* Cu6AuGe2 (Immm): DFT-r2SCAN CIE 1976 lightness 82, CIELAB a* (+ red, − green) 0.00, CIE b* 3, C* (CIELAB color) 3
* gadolinium nitride (#225): DFT-r2SCAN plasma frequency ωp 1.14 eV, root-mean-square Fermi velocity 5.10 ×10⁵ m/s, resistivity–mean free path product (ρλ) 207 ×10⁻¹⁶ Ω m², transport spin polarization Pt 100 %
* Ba6Y2Co4O15 (#13): r2SCAN+U modulus of rigidity 44.7 GPa, Young's modulus 115 GPa, Poisson's ratio σ 0.29, crystal density 5.62 g/cm3, bulk modulus B 91.7 GPa, AU 0.08
* AuTa2S6 (#12): r2SCAN+rVV10 occupation n_5d per Au atom 9.1, gold 5d band centre (filled states only, Fermi level at zero) -5.77 eV, occupation n_5d per Ta atom 3.7, occupation n_3p per S atom 4.4, sulfur 3p band centre (filled states only, Fermi level at zero) -3.89 eV
* TiVS3 (#148): DFT-HSE06 computed min. direct gap 1.15 eV
* Y2Pt2S7 (#227): DFT-r2SCAN occupation n_4d per Y atom 1.7, occupation n_5d per Pt atom 8.2, DOS-weighted average of E − E_VBM over occupied Pt 5d states -3.95 eV, occupation n_3p per S atom 4.6, DOS-weighted average of E − E_VBM over occupied S 3p states -2.86 eV
* Sc2Se (#12): DFT-r2SCAN Sc 3d partial density of states at the Fermi level per eV per Sc atom 0.83, Se 4p partial density of states at the Fermi level per eV per Se atom 0.057
* Cs2AgIrCl6 (Fm-3m): r2SCAN+rVV10 minimum iridium–chlorine bond distance d_min 2.37 Å, minimum silver–chlorine bond distance d_min 2.69 Å, minimum cesium–chlorine bond distance d_min 3.58 Å
* Sr3CaRh (#12): DFT-r2SCAN average Bader charge of Sr 0.84 e, average Bader charge of Ca 0.45 e, average Bader charge of Rh -2.98 e
* TiW (Pmmn): DFT-r2SCAN average Bader volume of Ti 12.2 Å^3, average Bader volume of W 20.3 Å^3
* BiAm3Sn4O14 (#166): DFT-r2SCAN total magnetic moment per atom 0.82 μB per atom
* monoclinic tripotassium sodium diselenate: r2SCAN shifted to the HSE06 gap refractive index at 589 nm for light polarized along a 1.61, refractive index for 589 nm light polarised parallel to the b-axis 1.61, refractive index n in the crystallographic c direction at λ = 589 nm 1.63
* Sc2RuP (Amm2): DFT-r2SCAN unscreened Drude ħω_p 3.17 eV, minimum Drude plasma frequency over polarization directions 2.53 eV, lowest bulk plasmon energy 16.73 eV, solar absorptivity of the opaque material 43 %, visible light transmittance of a 10 nm film 20 %, hyperbolic window width 0.00 eV
* Ca4ZnGa2 (#166): DFT-r2SCAN absolute value of the nuclear quadrupole coupling constant of gallium 3.75 MHz, highest Ga NQR frequency 1.88 MHz
* Ba3CuGa3 (C2/m): DFT-r2SCAN atomic volume 31.0 Å3/atom
* Mg2Mn3O8 (#166): r2SCAN+U valence band effective density of states Nv at 300 K 2.5e+20 cm^-3, separation of the two highest valence bands in the VBM spin channel 0.00 eV, energy offset to the valence-band maximum of the other spin channel 0.17 eV
* Cu2VGe (#123): DFT-r2SCAN (remark: metallic, and in good metals electrons carry most of the heat) Pugh's ductility index (B/G) 1.87, P-wave velocity VP 5.35 km s⁻¹, shear-wave speed cs 2.99 km s⁻¹, average acoustic velocity 3.33 km s⁻¹, θD 422 K, κL,min 1.1 W m⁻¹ K⁻¹
* Ca3MnO4 (#47): r2SCAN+U 11 component of the elastic stiffness tensor in Voigt notation 236 GPa, 12 component of the elastic stiffness tensor in Voigt notation 69.1 GPa, 13 component of the elastic stiffness tensor in Voigt notation 74.7 GPa, 22 component of the elastic stiffness tensor in Voigt notation 234 GPa, 23 component of the elastic stiffness tensor in Voigt notation 68.7 GPa, 33 component of the elastic stiffness tensor in Voigt notation 235 GPa
* Ba2SrWO6 (#87): r2SCAN + SOC valence-band spin-splitting energy 0.00 meV, coefficient α of the SOC-induced valence-band spin splitting 0.00 eV Å, conduction-electron spin splitting 0.00 meV, conduction-band spin-splitting coefficient α 0.00 eV Å
* Na3MnTi2Te6 (#12): r2SCAN+rVV10 occupation n_3d per Mn atom 5.4, DOS-weighted average of E − E_VBM over occupied Mn 3d states -3.54 eV, occupation n_3d per Ti atom 2.7, DOS-weighted average of E − E_VBM over occupied Ti 3d states -2.21 eV, occupation n_5s per Te atom 1.8, DOS-weighted average of E − E_VBM over occupied Te 5s states -11.19 eV
* LiAg2AsS4 (I-42m): DFT-r2SCAN DOS-weighted average of E − E_VBM over occupied S 3p states -2.91 eV
* Ta4GeSi (#124): DFT-r2SCAN plasma frequency ωp 3.25 eV, root-mean-square Fermi velocity 3.44 ×10⁵ m/s, resistivity–mean free path product (ρλ) 17.5 ×10⁻¹⁶ Ω m², lowest Drude plasma frequency 3.01 eV, maximum plasma energy ħω_p 3.68 eV, ρλ product along the best axis 14.7 ×10⁻¹⁶ Ω m²
* rock-salt InSe (Fm-3m): DFT-r2SCAN CIE 1976 lightness 48, CIELAB a* (+ red, − green) -5, CIE b* -32, C* (CIELAB color) 33
* CaZnTeO5 (C2/c): DFT-r2SCAN electric field gradient Vzz at Ca 5.60 ×10²¹ V/m², electric field gradient asymmetry η at the calcium nucleus 0.00, absolute value of the nuclear quadrupole coupling constant of calcium 5.53 MHz, highest Ca NQR frequency 1.18 MHz, electric field gradient Vzz at Zn 3.63 ×10²¹ V/m², electric field gradient asymmetry η at the zinc nucleus 0.34
* KNbOBr2Cl2 (#5): r2SCAN+rVV10 average Bader volume of K 20.5 Å^3, average Bader volume of Nb 10.8 Å^3, average Bader volume of O 15.1 Å^3, average Bader volume of Br 35.4 Å^3, average Bader volume of Cl 30.8 Å^3
* Ru4Al3Si (#166): DFT-r2SCAN modulus of rigidity 125 GPa, Young's modulus 320 GPa, Poisson's ratio σ 0.28, crystal density 8.22 g/cm3, bulk modulus B 238 GPa, AU 0.02
* Sr3Au2In4 (#12): DFT-r2SCAN atomic volume 28.0 Å3/atom
* Ta2CoP (#11): DFT-r2SCAN modulus of rigidity 132 GPa, Young's modulus 338 GPa, Poisson's ratio σ 0.28, crystal density 13.2 g/cm3, bulk modulus B 250 GPa, AU 0.28
* Na5AtBr4 (C2/m): r2SCAN+rVV10 electric field gradient Vzz at At -11.5 ×10²¹ V/m², electric field gradient asymmetry η at the astatine nucleus 0.69
* Zr5Si2Te2 (#64): DFT-r2SCAN NN Si–Si separation 2.50 Å, minimum zirconium–silicon bond distance d_min 2.74 Å, minimum zirconium–tellurium bond distance d_min 2.94 Å
* RbCuUTe3 (Cmcm): DFT-HSE06 computed min. direct gap 1.77 eV
* Co3Zn10 (#42): DFT-r2SCAN plasma frequency ωp 3.92 eV, root-mean-square Fermi velocity 4.94 ×10⁵ m/s, resistivity–mean free path product (ρλ) 24.9 ×10⁻¹⁶ Ω m², lowest Drude plasma frequency 3.89 eV, maximum plasma energy ħω_p 3.96 eV, ρλ product along the best axis 24.1 ×10⁻¹⁶ Ω m²